{"formula": "ferroelectric LiTaO3", "sg": "R3c", "case": "Be-on-Ta substitution", "xc": "HSE06", "remark": "this charge state isn't settled", "nearest-neighbor Be-O distance (charge state +3) [Å]": 1.53, "magnitude of the Be displacement from its lattice site for defect charge +3 [Å]": 1.42, "nearest-neighbor Be-O distance (charge state +2) [Å]": 1.54, "magnitude of the Be displacement from its lattice site for defect charge +2 [Å]": 1.30, "nearest-neighbor Be-O distance (charge state +1) [Å]": 1.59, "magnitude of the Be displacement from its lattice site for defect charge +1 [Å]": 0.92}